Computed values

gas-phase dissociative ionization e⁻ + ScCp2(SH) → ScCp2 + SH⁺ + 2 e⁻ / B2GP-PLYP-D3(BJ)//ωB97X-D3(BJ) (remark: not checked against measurements) / thermodynamic energy threshold E_thr at 0 K 14.30 eV
the gas-phase dissociative ionization e⁻ + Ti(CH2Ph)Cl3 → TiCl3⁺ + CH2Ph + 2 e⁻ / ωB97M-V//ωB97X-D3(BJ) (remark: not checked against measurements) / thermodynamic energy threshold E_thr at 0 K 10.88 eV
the gas-phase ion-pair formation e⁻ + CoCl2(thf) → CoCl(thf)⁺ + Cl⁻ + e⁻, thf: tetrahydrofuran / PBE0-D3(BJ)//ωB97X-D3(BJ) (remark: not checked against measurements) / thermodynamic energy threshold E_thr at 0 K 7.15 eV
the gas-phase dissociative ionization e⁻ + ScH(iPr)2 → ScH(iPr)⁺ + iPr + 2 e⁻ / PBE0-D3(BJ)//ωB97X-D3(BJ) (remark: not checked against measurements) / thermodynamic energy threshold E_thr at 0 K 8.21 eV
gas-phase dissociative ionization e⁻ + SnH3(NMe2) → SnH3 + NMe2⁺ (rearranged) + 2 e⁻ / B2GP-PLYP-D3(BJ)//ωB97X-D3(BJ) (remark: not checked against measurements) / thermodynamic energy threshold E_thr at 0 K 8.32 eV
gas-phase dissociative ionization e⁻ + SbCl2(NEt2) → SbCl(NEt2)⁺ + Cl + 2 e⁻ / ωB97M-V//ωB97X-D3(BJ) (remark: not checked against measurements) / thermodynamic energy threshold E_thr at 0 K 10.18 eV
the gas-phase dissociative ionization e⁻ + TaF4(SMe) → TaF4 + SMe⁺ (rearranged) + 2 e⁻ / PBE0-D3(BJ)//ωB97X-D3(BJ) (remark: not checked against measurements) / thermodynamic energy threshold E_thr at 0 K 11.23 eV
the gas-phase dissociative ionization e⁻ + C5Me5H → C9H13⁺ (SMILES CC1=C(C)C(C)=C(C)[CH]1) + CH3 + 2 e⁻, parent molecule: pentamethylcyclopentadiene / CCSD(T)//ωB97X-D3(BJ) (remark: a ground state's spin is unsure) / thermodynamic energy threshold E_thr at 0 K 10.20 eV
dissociative electron attachment to gas-phase IrF(CO)3 yielding Ir(CO)3⁻ + F / CCSD(T)//ωB97X-D3(BJ) (remark: not checked against measurements) / thermodynamic energy threshold E_thr at 0 K 2.12 eV
gas-phase dissociative ionization e⁻ + Hnacnac → CH3NC(CH3)CHC(CH3)NH⁺ (rearranged) + CH3 + 2 e⁻, parent molecule: N,N'-dimethyl-2,4-pentanediimine (enamine) / CCSD(T)//ωB97X-D3(BJ) / thermodynamic energy threshold E_thr at 0 K 7.88 eV
gas-phase dissociative ionization e⁻ + BMe3(NHMe2) → BMe3⁺ + HNMe2 + 2 e⁻ / CCSD(T)//ωB97X-D3(BJ) (remark: not checked against measurements) / thermodynamic energy threshold E_thr at 0 K 10.79 eV
gas-phase dissociative electron attachment e⁻ + SiMe3(iBu) → SiMe3⁻ + iBu / CCSD(T)//ωB97X-D3(BJ) (remark: not checked against measurements) / thermodynamic energy threshold E_thr at 0 K 2.90 eV
reaction MnCl(CO)3(g) + e⁻ → MnCl(CO)2⁻(g) + CO(g) / CCSD(T)//ωB97X-D3(BJ) (remark: not checked against measurements; some of this molecule's thresholds have a large triples correction; a ground state's spin is unsure) / thermodynamic energy threshold E_thr at 0 K -0.47 eV
gas-phase dissociative ionization e⁻ + MoO2(NMe2) → MoO2 + NMe2⁺ (rearranged) + 2 e⁻ / B2GP-PLYP-D3(BJ)//ωB97X-D3(BJ) (remark: not checked against measurements) / thermodynamic energy threshold E_thr at 0 K 9.74 eV
gas-phase ion-pair formation e⁻ + Sc(NH2)(OEt)2 → Sc(NH2)(OEt)⁺ + OEt⁻ + e⁻ / CCSD(T)//ωB97X-D3(BJ) (remark: not checked against measurements) / thermodynamic energy threshold E_thr at 0 K 9.25 eV
reaction SbCl2(NiPr2)(g) + e⁻ → SbCl2⁻(g) + NiPr2(g) / B2GP-PLYP-D3(BJ)//ωB97X-D3(BJ) (remark: not checked against measurements; a ground state's spin is unsure) / thermodynamic energy threshold E_thr at 0 K 0.65 eV